Calculated properties

compound	space group	case	method	remark	result
MoWN2	P-6m2	P-6m2 order with 12% unlike pairs	r2SCAN meta-GGA	-	density of states N(E) averaged over approximately EF ± 0.4 eV 0.434 states/eV per atom
hafnium monosilicide (HfSi)	P63/mmc	started as NiAs type	DFT (PBE)	-	density of states N(E) averaged over approximately EF ± 0.4 eV 0.363 states/eV per atom; total energy with respect to the Cmmm structure 17.64 meV/atom
RuMn3O8	Pm	+1.6% uniaxial strain along [100], other dimensions held	DFT (PBE)	not the ground state; doubtful	density of states N(E) averaged over approximately EF ± 0.4 eV 0.232 states/eV per atom; spin polarization near the Fermi level 35.53 %; largest local magnetic moment (spin contribution) 2.789 Bohr magnetons; elastic strain energy 0.782 meV/atom; σ_uniaxial (tensile > 0) 2.028 GPa
Co1 Ni4 Si10	R-3m	-0.75% uniaxial strain along [0001]	r2SCAN meta-GGA	-	density of states N(E) averaged over approximately EF ± 0.4 eV 0.196 states/eV per atom; elastic strain energy 0.640 meV/atom; σ_uniaxial (tensile > 0) -2.258 GPa